Q: What does DFT (PBEsol) give for a single Ru adatom on monolayer MoS2 under 3% of biaxial tension (remark: the same calculation in r2SCAN+rVV10 missed its lab check on barriers)?
A: The adatom migration barrier for hopping in the most favorable direction is 0.917 eV.

Task: estimate the r2SCAN+rVV10 result for a single copper adatom on Mo(110) whose surface layer is a quarter Sb (remark: not checked against measurements; a lower site may have been missed; the added element's arrangement is assumed).
Answer: adatom migration barrier for hopping in the most favorable direction 0.680 eV and Ea (exchange mechanism, adatom with surface atom) 0.585 eV

Q: What does r2SCAN+rVV10 give for one Mo adatom on unpassivated Si(100) with buckled Si–Si dimers in a p(2×2) arrangement (remark: this method missed its lab check on barriers; it lies within the top layers, so is no ordinary adatom; probably depends on the cell's size; assumes that the spin changes freely along the path)?
A: The adatom migration barrier for hopping in the most favorable direction is 1.305 eV.

Task: estimate the rev-vdW-DF2 result for a Ru adatom on bare MgO(100) (remark: the same calculation in r2SCAN+rVV10 missed its lab check on barriers; assumes that the spin changes freely along the path).
Answer: adatom migration barrier for hopping in the most favorable direction 0.563 eV

Q: What does r2SCAN+rVV10 give for a single Ru adatom on Rh(111) under 1.5% of biaxial tension (remark: not checked against measurements; functionals disagree on its spin; the slab's magnetism may be an artefact)?
A: The adatom migration barrier for hopping in the most favorable direction is 0.170 eV.

Task: estimate the rev-vdW-DF2 result for a single Ir adatom on bare AlN(10-10) (remark: the same calculation in r2SCAN+rVV10 missed its lab check on barriers; assumes that the spin changes freely along the path).
Answer: adatom migration barrier for hopping in the most favorable direction 0.391 eV and ΔE_hop, second easiest direction 1.568 eV

Task: estimate the RPBE result for Ru/Cu(110) (single adatom, 1.5% biaxial compression) (remark: not checked against measurements).
Answer: adatom migration barrier for hopping in the most favorable direction 0.247 eV and ΔE_hop, second easiest direction 1.785 eV

Task: estimate the DFT (PBEsol) result for a single copper adatom on Ta(110) whose surface layer is a quarter Ga (remark: not checked against measurements; the added element's arrangement is assumed).
Answer: adatom migration barrier for hopping in the most favorable direction 0.517 eV and Ea (exchange mechanism, adatom with surface atom) 0.728 eV

Task: estimate the rev-vdW-DF2 result for a single Mo adatom on bare RuAl(110) (remark: the same calculation in r2SCAN+rVV10 missed its lab check on barriers).
Answer: adatom migration barrier for hopping in the most favorable direction 1.431 eV

Q: What does RPBE give for a single Cu adatom on W(110), with half a layer of O in threefold hollows (2×1) (remark: the same calculation in r2SCAN+rVV10 missed its lab check on barriers)?
A: The adatom migration barrier for hopping in the most favorable direction is 0.299 eV and the ΔE_hop, second easiest direction is 1.646 eV.

Task: estimate the RPBE result for a Cu adatom on Ru(10-10) (remark: the same calculation in r2SCAN+rVV10 missed its lab check on barriers; the program warned about an electronic state; the slab's magnetism may be an artefact).
Answer: adatom migration barrier for hopping in the most favorable direction 0.250 eV and ΔE_hop, second easiest direction 0.650 eV

Q: What does r2SCAN+rVV10 give for a single Pt adatom on Ni(111) (remark: this method missed its lab check on barriers)?
A: The adatom migration barrier for hopping in the most favorable direction is 0.114 eV.